At the r2SCAN+U level, Co<sub>2</sub>F<sub>8</sub>NiSr (P2/m, no. 10) shows a conduction-band effective mass along the bc-plane normal of 23 m0. According to r2SCAN+rVV10, FrBi2Cl7 (Cmmm) has an electron effective mass along the c axis of 0.093 m0, a conduction-band effective mass along a of 1.3 m0 and an effective mass of electrons along the crystallographic b axis of 1.8 m0. At the r2SCAN+rVV10 level, C22H24CuN6O10 (P-1) shows an effective mass of electrons along the crystallographic b axis of 16 m0. At the r2SCAN+rVV10 level, Tl2Ag2PuSe4 (C2/m) shows a m<sub>e</sub>* (4° from a*) of 3.2 m0, an effective mass of electrons along the crystallographic b axis of 5.2 m0 and an electron effective mass along a direction 4° from [001] of 12 m0. At the r2SCAN+rVV10 level, C<sub>12</sub>H<sub>21</sub>ClO<sub>3</sub>Sn<sub>2</sub> (P-1, no. 2) shows a conduction-band effective mass at 8° from [11−1] of 0.49 m0, a conduction-band effective mass at 14° from [111] of 0.85 m0 and a conduction-band effective mass at 19° from [1−10] of 0.90 m0. According to r2SCAN+rVV10, CeCsTe<sub>4</sub> (P4/nbm, no. 125) has an in-plane electron effective mass m*<sub>ab</sub> of 1.1 m0 and an electron effective mass along the c axis of 29 m0. At the r2SCAN+rVV10 level, K<sub>2</sub>Sc<sub>2</sub>Te<sub>6</sub>Zr (C2/m, no. 12) shows a conduction-band effective mass along a of 0.50 m0, an effective mass of electrons along the crystallographic b axis of 0.51 m0 and an effective electron mass along c* of 2.1 m0. According to r2SCAN+rVV10, Br<sub>6</sub>GeSr<sub>2</sub> (P2<sub>1</sub>/c, no. 14) has an effective mass of electrons along the crystallographic b axis of 0.66 m0, an electron effective mass along a direction 15° from [001] of 1.7 m0 and a m<sub>e</sub>* (15° from a*) of 4.8 m0. At the r2SCAN+rVV10 level, C<sub>6</sub>H<sub>4</sub>CdN<sub>4</sub>S<sub>2</sub> (P2<sub>1</sub>/m, no. 11) shows a conduction-band effective mass at 11° from [10−1] of 2.8 m0, a m<sub>e</sub>* (22° from a*) of 7.2 m0 and an effective mass of electrons along the crystallographic b axis of 12 m0. According to r2SCAN, Cr<sub>5</sub>FrSe<sub>8</sub> (C2/m, no. 12) has a conduction-band effective mass at 20° from [101] of 0.70 m0, an effective mass of electrons along the crystallographic b axis of 1.4 m0 and a conduction-band effective mass at 19° from [10−1] of 6.3 m0. According to r2SCAN+rVV10, ordered LiI<sub>0.5</sub>Br<sub>0.25</sub>Cl<sub>0.25</sub> (Pmn2<sub>1</sub>, no. 31) has an electron effective mass along the c axis of 0.39 m0, an effective mass of electrons along the crystallographic b axis of 0.41 m0 and a conduction-band effective mass along a of 0.47 m0. At the r2SCAN+U level, CoO<sub>8</sub>P<sub>2</sub>Sn (P2<sub>1</sub>/m, no. 11) shows an effective mass of electrons along the crystallographic b axis of 0.43 m0, an electron effective mass at 2° from c* of 0.79 m0 and an electron effective mass at 2° from the a axis of 0.86 m0. According to r2SCAN, chalcopyrite As<sub>2</sub>GeMg has an in-plane electron effective mass m*<sub>ab</sub> of 0.13 m0 and an electron effective mass along the c axis of 0.11 m0. According to r2SCAN, Cu[B(OH)4]Cl (P4/n) has an in-plane electron effective mass m*<sub>ab</sub> of 22 m0. At the r2SCAN+rVV10 level, CeLa<sub>3</sub>S<sub>8</sub>Tl<sub>4</sub> (R-3m, no. 166) shows an in-plane electron effective mass m*<sub>ab</sub> of 4.9 m0 and an electron effective mass along the c axis of 9.0 m0. At the r2SCAN level, BaCuF<sub>7</sub>Mg (P2<sub>1</sub>/c, no. 14) shows a conduction-band effective mass along a of 21 m0.